We ran ωB97M-V//ωB97X-D3(BJ) on the gas-phase dissociation NBr⁺ → N⁺ + Br (remark: not checked against measurements) and found that its reaction energy for dissociation at 0 K is 6.16 eV.

We ran ωB97M-V//ωB97X-D3(BJ) on the gas-phase dissociation V(NH2)4⁻ → V(NH2)3 + NH2⁻ (remark: not checked against measurements) and found that its reaction energy for dissociation at 0 K is 3.24 eV.

When the gas-phase dissociation Si(allyl)(OMe)3⁺ (rearranged) → Si(allyl)(OMe)2⁺ (rearranged) + OCH3 is calculated with ωB97M-V//ωB97X-D3(BJ) (remark: not checked against measurements), the reaction energy for dissociation at 0 K is 2.77 eV.

When the gas-phase dissociation SnH2(OH)2⁻ → SnH(OH)2 + H⁻ is calculated with ωB97M-V//ωB97X-D3(BJ) (remark: not checked against measurements), the reaction energy for dissociation at 0 K is 2.50 eV.

We ran ωB97M-V//ωB97X-D3(BJ) on the gas-phase dissociation SiMe3Br⁻ (in loosely held pieces) → SiMe3 + Br⁻ (remark: not checked against measurements; the ion is at best metastable) and found that its reaction energy for dissociation at 0 K is 0.44 eV.

When the gas-phase dissociation SeMeBr⁺ → SeMe⁺ + Br is calculated with ωB97M-V//ωB97X-D3(BJ) (remark: not checked against measurements), the reaction energy for dissociation at 0 K is 2.30 eV.

When the gas-phase dissociation InMe(OEt)⁻ → InMe⁻ + OEt is calculated with ωB97M-V//ωB97X-D3(BJ) (remark: not checked against measurements; a structure keeps a stray imaginary mode), the reaction energy for dissociation at 0 K is 3.44 eV.

We ran ωB97M-V//ωB97X-D3(BJ) on the gas-phase dissociation Ni(C2Me2)(CO)2⁻ → Ni(C2Me2)(CO)⁻ + CO (C2Me2: 2-butyne) (remark: not checked against measurements; the double hybrid and the other functionals disagree; more diffuse functions might bind the anion more; the ion is at best metastable) and found that its reaction energy for dissociation at 0 K is 1.00 eV.

When bond cleavage in isolated Ru(CO)₃(N₂)⁻ giving Ru(CO)₃⁻ + N₂ is calculated with ωB97M-V//ωB97X-D3(BJ) (remark: not checked against measurements), the reaction energy for dissociation at 0 K is 0.56 eV.

When the gas-phase dissociation ReO(OMe)⁻ → Re(OMe) + O⁻ is calculated with ωB97M-V//ωB97X-D3(BJ) (remark: not checked against measurements), the reaction energy for dissociation at 0 K is 7.06 eV.

When the gas-phase dissociation MoCl4(NEt2)⁺ → MoCl3(NEt2)⁺ + Cl is calculated with ωB97M-V//ωB97X-D3(BJ) (remark: not checked against measurements; far from the other functionals; the ion is at best metastable), the reaction energy for dissociation at 0 K is 1.33 eV.

We ran ωB97M-V//ωB97X-D3(BJ) on gas-phase cleavage of the parent ion SnH₃Cl⁺ into the fragment ion SnH₃⁺ and atomic Cl (remark: not checked against measurements) and found that its reaction energy for dissociation at 0 K is 0.86 eV.